manganese diboride (MnB2) (P6/mmm) (+0.8% biaxial strain in the (0001) plane) was studied in PET-OMat-S (machine-learned potential), where its elastic strain energy equals 2.237 meV per atom and its mean in-plane stress (negative in compression) equals 5.886 GPa.
wurtzite gallium monophosphide (P6_3mc) (+1% biaxial strain in the (0001) plane) was studied in PBE+D2, where its elastic strain energy equals 2.520 meV per atom and its mean in-plane stress (negative in compression) equals 1.991 GPa.
Within SevenNet-0 (machine-learned potential), titanium(IV) oxide(B) (-2% biaxial strain in the (001) plane) is found to have an elastic strain energy of 9.453 meV per atom and a mean in-plane stress (negative in compression) of -6.237 GPa.
Within DFT-LDA, B1 indium mononitride (-2.25% biaxial strain in the (001) plane, other dimensions held) is found to have an elastic strain energy of 19.39 meV per atom and a mean in-plane stress (negative in compression) of -11.61 GPa.
SnSi5 (P3m1) (-1% biaxial strain in the (0001) plane) was studied in GGA-PBE, where its elastic strain energy equals 2.509 meV per atom and its mean in-plane stress (negative in compression) equals -1.743 GPa.
Pd2GeSi (Pmc2_1) (-2% uniaxial strain along [001]) was studied in GGA-PBEsol, where its elastic strain energy equals 3.468 meV per atom and its σ_uniaxial (tensile > 0) equals -3.639 GPa.
HfTi4N5 (I4/m) (-0.8% uniaxial strain along [100]) was studied in GFN1-xTB (tight binding), where its elastic strain energy equals 0.491 meV per atom and its σ_uniaxial (tensile > 0) equals -2.399 GPa.
Within AM05, Sr2H2ClBr (P4mm) (+4.5% shear strain between [110] and [001]) is found to have an elastic strain energy of 3.075 meV per atom and a shear stress τ of 1.071 GPa.
Within PET-MAD-S 1.6 (machine-learned potential), Zn2SeTe (P-4m2) (+1% biaxial strain in the (100) plane, other dimensions held) is found to have an elastic strain energy of 1.967 meV per atom and a mean in-plane stress (negative in compression) of 1.203 GPa.
Within SevenNet-l3i5 (machine-learned potential), Mg3Zn2O5 (C2/m) (+1.5% uniaxial strain along [001]) is found to have an elastic strain energy of 1.682 meV per atom and a σ_uniaxial (tensile > 0) of 3.688 GPa.
Within GGA-PBE, Pb2SSe (R-3m) (+3% uniaxial strain along [0001]) is found to have an elastic strain energy of 3.915 meV per atom and a σ_uniaxial (tensile > 0) of 1.550 GPa.
Within MACE-MPA-0+D3(BJ) (machine-learned potential), lutetium orthoniobate (LuNbO4) (P2/c) (+0.75% biaxial strain in the (001) plane) is found to have an elastic strain energy of 1.138 meV per atom and a mean in-plane stress (negative in compression) of 2.002 GPa.
Within GGA-PBE, Al2AsSb (R3m) (+2.25% shear strain between [1-100] and [0001]) is found to have an elastic strain energy of 1.224 meV per atom and a shear stress τ of 0.646 GPa.
elpasolite Cs2KInF6 (Fm-3m) (+1.5% shear strain between [110] and [001]) was studied in PET-MAD-S 1.6 (machine-learned potential), where its elastic strain energy equals 0.151 meV per atom and its shear stress τ equals 0.173 GPa.
W6Cr7 (R-3m) (+1.5% biaxial strain in the (0001) plane, other dimensions held) was studied in PET-OMat-S (machine-learned potential), where its elastic strain energy equals 10.19 meV per atom and its mean in-plane stress (negative in compression) equals 7.637 GPa.
Ga3AsSb2 (Imm2) (-2.4% uniaxial strain along [100]) was studied in GGA-PBE, where its elastic strain energy equals 4.323 meV per atom and its σ_uniaxial (tensile > 0) equals -2.107 GPa.